Computed values

compound  space group  case  functional  remark  result  measured
magnesium scandium copper germanide Mg<sub>3</sub>Sc<sub>3</sub>CuGe<sub>2</sub>  P-62m  (10-10) slab, 18.1 Å thick  vdW-DF-cx  -  density of states within about 0.2 eV of the Fermi level 0.470 states/eV per atom  -
Al<sub>5</sub>BN<sub>3</sub>As<sub>3</sub>  P3m1  selenium-for-arsenic substitution (SeAs) (site 3 of 3), 1 out of 12  DFT-r2SCAN  -  density of states within about 0.4 eV of the Fermi level 0.102 states/eV per atom  -
tin zinc sulfide SnZnS<sub>2</sub>  Cm  atomically thin sheet, 1 monolayer  rVV10  -  formation energy -0.44 eV per atom  -
rhombohedral double perovskite Ba<sub>2</sub>BiSbO<sub>6</sub>  -  strontium-for-barium substitution (SrBa), 1 out of 8  DSH  -  calculated widest gap near the Fermi level 3.598 eV; calculated gap between filled and empty levels 3.598 eV  -
HfTi2Ga2  P4/mbm  (100) surface, 14.4 Å film  HISS  doubtful: it includes the strain energy of another functional's geometry  surface energy 2.27 J/m²  -
sodium strontium lanthanum fluoride NaSrLaF<sub>6</sub>  P3  neutral hydrogen at an interstitial site (H<sub>i</sub>), simulation box of 27 atoms  PBEsol+D3(BJ)  -  net spin moment of the cell 1 μB; largest spin moment on one atom 0.825 μB  -
trigermanium tetranitride  P31c  -  DFT-PBEsol  -  formation energy -0.16 eV per atom  Ge3N4 (phase not stated): formation enthalpy = -65.3 kJ/mol (298 K)
Pt<sub>7</sub>Ag<sub>2</sub> intermetallic  P-31m  -  rev-vdW-DF2  doubtful: it includes the strain energy of another functional's geometry  formation energy 0.03 eV per atom  -
Ge<sub>10</sub>Si<sub>5</sub>C  Pm  phosphorus-for-germanium substitution (PGe) (site 3 of 10), 1 out of 20  r2SCAN+SOC  doubtful: it includes the strain energy of another functional's geometry  substitution energy -0.09 eV  -
strontium scandate  Fd-3m  -  optB88-vdW  -  calculated widest gap near the Fermi level 3.556 eV; calculated gap between filled and empty levels 3.556 eV  -
Sr2Ca3IrPd  P-1  -  DFT-r2SCAN  -  density 4.551 g/cm³; mean distance to the nearest neighbour 2.970 Å; lattice constant a 6.602 Å; lattice constant b 8.469 Å; lattice constant c 8.858 Å; mean distance from Ir to its 9 nearest neighbours 3.207 Å  -
L12 Ni3Sn  Pm-3m  Zr substituting for Sn, 1 in 8  DFT-r2SCAN  -  substitution energy -1.09 eV  -
PdZrMoSe6  Cm  neutral B interstitial, 27-atom cell  DFT-HSE06  -  density of states within about 0.4 eV of the Fermi level 0.211 states/eV per atom  -
HCrO2  Cc  neutral H interstitial, 32-atom cell  DFT-r2SCAN  doubtful  net spin moment of the cell 0.414 μB; largest spin moment on one atom 2.821 μB  -
scandium bismuth telluride Sc<sub>4</sub>BiTe<sub>3</sub>  Cmmm  -  AM05  doubtful: it includes the strain energy of another functional's geometry  formation energy -1.01 eV per atom  -
NbGa5Se9  P1  close pair  DFT-r2SCAN  -  interaction energy of the pair (negative for attraction) -0.583 eV  -
LiNbO3-type magnesium titanium trioxide  R3c  -  DFT-HSE06  -  median energy of the optical transitions 8.865 eV  -
MgCdSTe (11-20) surface  R3m  4.3 Å thick  AM05  doubtful: it includes the strain energy of another functional's geometry  surface energy 0.27 J/m²  -
francium magnesium fluoride Fr<sub>2</sub>MgF<sub>4</sub>  I4/mmm  -  DFT-HSE06  -  calculated smallest direct gap 7.440 eV  -
Sr<sub>2</sub>IrZn intermetallic  R3m  -  vdW-DF  -  density of states within about 0.2 eV of the Fermi level 0.681 states/eV per atom; mean Fermi velocity 4.339 10⁵ m/s  -
Ag<sub>2</sub>AlGaSSe<sub>3</sub>  P1  -  mBJ  -  onset of strong absorption (10 per μm) 3.139 eV; reflectance at 589 nm 19.99 %; refractive index at 589 nm 2.617; extinction coefficient at 589 nm 0.016; refractive index at 193 nm 2.389; extinction coefficient at 193 nm 1.556  -
Bi<sub>3</sub>AsS<sub>3</sub> (010) surface  P2<sub>1</sub>/m  10.3 Å thick  DFT-r2SCAN  -  surface energy 0.48 J/m²  -
La<sub>4</sub>Au<sub>2</sub>Ag<sub>3</sub> intermetallic  P-3m1  -  DFT-r2SCAN  -  density of states within about 0.2 eV of the Fermi level 0.737 states/eV per atom  -
hafnium niobium nitride HfNb<sub>2</sub>N  P4/nmm  (101) slab, 9.3 Å thick  DFT-PBEsol  -  work function 3.95 eV  -